First-principles data

At the r2SCAN level, an In atom (bonded to 6 O; 3.84 Å from the defect) at an O vacancy with one H 2.8 Å away (charge -1; as H on metal; the missing O was bonded to 2 In, 1 Ga and 1 Zn; the metals nearest to the vacant site are In at 1.5 Å, In at 2.1 Å, Zn at 2.2 Å, Ga at 2.2 Å and Ga at 3.4 Å) in In-Ga-Zn oxide (amorphous, 3:1:2 metal atomic ratio) (remark: not checked against measurements; a learned potential made the glass; metals trap two of the electrons, and in HSE06 such forms are almost never as stable as charge +1; without the cell's charged background, about 0.2 eV higher per unit of positive charge; with the core hole its sign may differ) shows an initial-state In 1s binding-energy shift (relative to its element's mean in the defect-free film) of -0.25 eV and an initial-state In 1s binding-energy shift (relative to the same atom without the defect) of 0.07 eV. According to r2SCAN, an In atom (bonded to 6 O; 3.71 Å from the defect) at an O vacancy holding one H (charge -1; as H on metal; the missing O was bonded to 2 Ga and 2 Zn; nearest metals Ga at 1.6 Å, Zn at 1.7 Å, Zn at 2.0 Å, Ga at 2.5 Å and Zn at 3.4 Å) in amorphous InGaZnO4 (cooled at 3 K/ps) (remark: not checked against measurements; a learned potential made the glass; it may ionize in a larger cell; metals trap two of the electrons, and in HSE06 such forms are almost never as stable as charge +1; without the cell's charged background, about 0.2 eV higher per unit of positive charge; with the core hole its sign may differ) has an initial-state In 1s binding-energy shift (relative to its element's mean in the defect-free film) of 0.11 eV and an initial-state In 1s binding-energy shift (relative to the same atom without the defect) of -0.14 eV. According to r2SCAN, an In atom (bonded to 6 O; 2.88 Å from the defect) at interstitial H (charge -1; as a hydroxyl; nearest metals Zn at 2.4 Å, In at 2.6 Å, In at 2.7 Å, Zn at 2.8 Å and In at 2.9 Å) in amorphous InZnO_x (In/Zn = 2/1) (remark: not checked against measurements; a learned potential made the glass; it may ionize in a larger cell; metals trap two of the electrons, and in HSE06 such forms are almost never as stable as charge +1; includes a lasting rearrangement of the glass; without the cell's charged background, about 0.2 eV higher per unit of positive charge; with the core hole its sign may differ) has an initial-state In 1s binding-energy shift (relative to its element's mean in the defect-free film) of -0.12 eV and an initial-state In 1s binding-energy shift (relative to the same atom without the defect) of 0.15 eV. At the r2SCAN level, an In atom (bonded to 6 O; 3.73 Å from the defect) at interstitial H (charge -1; as H on metal; nearest metals Ga at 1.6 Å, Ga at 2.9 Å, In at 3.0 Å, Zn at 3.5 Å and Ga at 3.5 Å) in In-Ga-Zn oxide (amorphous, 3:2:1 metal atomic ratio) (remark: not checked against measurements; a learned potential made the glass; usually not the lowest form at this charge; without the cell's charged background, about 0.2 eV higher per unit of positive charge; with the core hole its sign may differ) shows an initial-state In 1s binding-energy shift (relative to its element's mean in the defect-free film) of -0.14 eV and an initial-state In 1s binding-energy shift (relative to the same atom without the defect) of 0.13 eV. According to r2SCAN, an In atom (bonded to 6 O; 3.71 Å from the defect) at an O vacancy holding one H (charge +1; as H on metal; the missing O was bonded to 2 In and 2 Zn; nearest metals Zn at 1.7 Å, Zn at 1.8 Å, In at 2.5 Å, In at 2.7 Å and Zn at 3.6 Å) in In-Ga-Zn oxide (amorphous, 3:1:1 metal atomic ratio) (remark: not checked against measurements; a learned potential made the glass; without the cell's charged background, about 0.2 eV higher per unit of positive charge; with the core hole its sign may differ) has an initial-state In 1s binding-energy shift (relative to its element's mean in the defect-free film) of -0.35 eV and an initial-state In 1s binding-energy shift (relative to the same atom without the defect) of 0.11 eV. At the r2SCAN level, an In atom (neighbours O at 2.04, 2.09, 2.14, 2.16 and 2.29 Å; nearest metal In at 3.07 Å; 2.15 Å from the defect) at an O vacancy (charge +2; the missing O was bonded to 3 In; nearest metals In at 2.1 Å, In at 2.3 Å, In at 2.4 Å, In at 3.0 Å and In at 3.2 Å) in In-Ga-Zn oxide (amorphous, 5:1:6 metal atomic ratio) (remark: not checked against measurements; a learned potential made the glass; without the cell's charged background, about 0.2 eV higher per unit of positive charge; with the core hole its sign may differ) shows an initial-state In 1s binding-energy shift (relative to its element's mean in the defect-free film) of 0.27 eV and an initial-state In 1s binding-energy shift (relative to the same atom without the defect) of 0.84 eV. According to r2SCAN, an In atom (bonded to 5 O; 3.98 Å from the defect) at an O vacancy holding one H (charge +1; as H on metal; the missing O was bonded to 3 In; nearest metals In at 1.9 Å, In at 2.0 Å, In at 2.1 Å, In at 3.6 Å and In at 3.7 Å) in amorphous InZnO_x (In/Zn = 5/1) (remark: not checked against measurements; a learned potential made the glass; without the cell's charged background, about 0.2 eV higher per unit of positive charge; with the core hole its sign may differ) has an initial-state In 1s binding-energy shift (relative to its element's mean in the defect-free film) of 0.07 eV and an initial-state In 1s binding-energy shift (relative to the same atom without the defect) of 0.00 eV. According to r2SCAN, an In atom (with a share of the trapped electrons; neighbours O at 2.10, 2.12, 2.21 and 2.25 Å; H at 2.35 Å; nearest metal In at 2.99 Å; 1.93 Å from the defect) at an O vacancy with one H 2.5 Å away (charge -1; as H on metal; the missing O was bonded to 4 In; the metals nearest to the vacant site are In at 1.9 Å, In at 2.0 Å, In at 2.0 Å, In at 2.4 Å and In at 3.7 Å) in amorphous In-Ga-Zn oxide (In:Ga:Zn = 4:1:1) (remark: not checked against measurements; a learned potential made the glass; the structure isn't a minimum in HSE06; it may ionize in a larger cell; metals trap two of the electrons, and in HSE06 such forms are almost never as stable as charge +1; includes a lasting rearrangement of the glass; without the cell's charged background, about 0.2 eV higher per unit of positive charge; with the core hole its sign may differ) has an initial-state In 1s binding-energy shift (relative to its element's mean in the defect-free film) of 0.60 eV and an initial-state In 1s binding-energy shift (relative to the same atom without the defect) of 0.26 eV. According to r2SCAN, an In atom (bonded to 6 O; 3.93 Å from the defect) at an O vacancy holding one H (charge -1; as H on metal; the missing O was bonded to 2 In, 1 Ga and 1 Zn; nearest metals In at 1.7 Å, Zn at 2.2 Å, Ga at 2.3 Å, In at 3.1 Å and Ga at 3.4 Å) in In-Ga-Zn oxide (amorphous, 2:3:1 metal atomic ratio) (remark: not checked against measurements; a learned potential made the glass; it may ionize in a larger cell; metals trap two of the electrons, and in HSE06 such forms are almost never as stable as charge +1; without the cell's charged background, about 0.2 eV higher per unit of positive charge; with the core hole its sign may differ) has an initial-state In 1s binding-energy shift (relative to its element's mean in the defect-free film) of 0.25 eV and an initial-state In 1s binding-energy shift (relative to the same atom without the defect) of 0.24 eV. At the r2SCAN level, an In atom (bonded to 6 O; 2.72 Å from the defect) at interstitial H (charge +1; as a hydroxyl; nearest metals In at 2.5 Å, In at 2.6 Å, In at 2.7 Å, In at 2.8 Å and In at 3.0 Å) in In2O3 in the amorphous state (remark: not checked against measurements; a learned potential made the glass; without the cell's charged background, about 0.2 eV higher per unit of positive charge; with the core hole its sign may differ) shows an initial-state In 1s binding-energy shift (relative to its element's mean in the defect-free film) of -0.38 eV and an initial-state In 1s binding-energy shift (relative to the same atom without the defect) of -0.01 eV. At the r2SCAN level, an In atom (with a share of the trapped electrons; neighbours O at 2.09, 2.11, 2.16 and 2.56 Å; nearest metal In at 2.79 Å; 4.7 Å from the defect) at interstitial H (charge -1; as a hydroxyl; nearest metals Ga at 2.6 Å, In at 2.7 Å, In at 2.9 Å, In at 2.9 Å and Ga at 2.9 Å) in amorphous InGaO_x (In/Ga = 1/1) (remark: not checked against measurements; a learned potential made the glass; metals trap two of the electrons, and in HSE06 such forms are almost never as stable as charge +1; without the cell's charged background, about 0.2 eV higher per unit of positive charge; with the core hole its sign may differ) shows an initial-state In 1s binding-energy shift (relative to its element's mean in the defect-free film) of 0.21 eV and an initial-state In 1s binding-energy shift (relative to the same atom without the defect) of 0.23 eV. At the r2SCAN level, an In atom (bonded to 5 O; to 6 O without the defect; 3.57 Å from the defect) at an O vacancy (charge +2; the missing O was bonded to 3 Ga; nearest metals Ga at 1.9 Å, Ga at 2.1 Å, Ga at 2.4 Å, Ga at 3.3 Å and Ga at 3.3 Å) in In-Ga-Zn oxide (amorphous, 1:3:2 metal atomic ratio) (remark: not checked against measurements; a learned potential made the glass; includes a lasting rearrangement of the glass; without the cell's charged background, about 0.2 eV higher per unit of positive charge; with the core hole its sign may differ) shows an initial-state In 1s binding-energy shift (relative to its element's mean in the defect-free film) of 0.41 eV and an initial-state In 1s binding-energy shift (relative to the same atom without the defect) of -0.06 eV. At the r2SCAN level, an In atom (bonded to 6 O; 2.64 Å from the defect) at interstitial H (charge -1; as a hydroxyl; nearest metals In at 2.4 Å, Ga at 2.4 Å, In at 2.6 Å, In at 2.6 Å and In at 3.1 Å) in amorphous InGaO_x (In/Ga = 2/1) (remark: not checked against measurements; a learned potential made the glass; metals trap two of the electrons, and in HSE06 such forms are almost never as stable as charge +1; includes a lasting rearrangement of the glass; without the cell's charged background, about 0.2 eV higher per unit of positive charge; with the core hole its sign may differ) shows an initial-state In 1s binding-energy shift (relative to its element's mean in the defect-free film) of 0.20 eV and an initial-state In 1s binding-energy shift (relative to the same atom without the defect) of 0.06 eV. According to r2SCAN, an In atom (bonded to 5 O; 3.69 Å from the defect) at an O vacancy holding two H (charge +2; as one H on metal and a hydroxyl; the missing O was bonded to 3 Ga; nearest metals Ga at 2.0 Å, Ga at 2.1 Å, Ga at 2.3 Å, Ga at 2.8 Å and Ga at 3.1 Å) in amorphous InGaO_x (In/Ga = 1/2) (remark: not checked against measurements; a learned potential made the glass; without the cell's charged background, about 0.2 eV higher per unit of positive charge; with the core hole its sign may differ) has an initial-state In 1s binding-energy shift (relative to its element's mean in the defect-free film) of 0.05 eV and an initial-state In 1s binding-energy shift (relative to the same atom without the defect) of -0.08 eV. According to r2SCAN, an In atom (neighbours O at 2.14, 2.15, 2.19 and 2.25 Å; H at 1.76 Å; nearest metal Ga at 3.22 Å; 1.76 Å from the defect) at an O vacancy holding one H (charge -1; as H on metal; the missing O was bonded to 1 In, 1 Ga and 1 Zn; nearest metals Zn at 1.7 Å, Ga at 1.9 Å, In at 2.6 Å, Ga at 3.0 Å and Ga at 3.4 Å) in In-Ga-Zn oxide (amorphous, 1:2:1 metal atomic ratio) (remark: not checked against measurements; a learned potential made the glass; it may ionize in a larger cell; metals trap two of the electrons, and in HSE06 such forms are almost never as stable as charge +1; without the cell's charged background, about 0.2 eV higher per unit of positive charge; with the core hole its sign may differ) has an initial-state In 1s binding-energy shift (relative to its element's mean in the defect-free film) of 0.15 eV and an initial-state In 1s binding-energy shift (relative to the same atom without the defect) of -0.50 eV.